Calculated properties

compound; space group; functional; result
tetragonal BeCdSi₂P₄; I-42m; r2SCAN+rVV10; "density 3.36 g/cm³; energy above competing phases 74 meV/atom; cohesive energy 3.92 eV/atom"
monoclinic TaWS₄; Pm; r2SCAN+rVV10; "density 7.31 g/cm³; energy above competing phases 11 meV/atom; cohesive energy 5.89 eV/atom; states at Fermi level 0.33 per eV per atom"
orthorhombic HfSnO₃; Pbam; r2SCAN meta-GGA; "density 8.14 g/cm³; energy above competing phases 164 meV/atom; cohesive energy 6.31 eV/atom"
orthorhombic SrNiZn; Pnma; r2SCAN meta-GGA; "density 5.71 g/cm³; energy above competing phases 105 meV/atom; cohesive energy 2.73 eV/atom; states at Fermi level 0.45 per eV per atom"